crystal & symmetry & functional & result \\
\hline
Cu$_{2}$SnTeS$_{2}$ & Imm2, orthorhombic & HSE & calculated bandgap 0.82 eV \\
As2KPZn4 & R-3m & r2SCAN+rVV10 & shear modulus G 32 GPa; Young's modulus E 80 GPa \\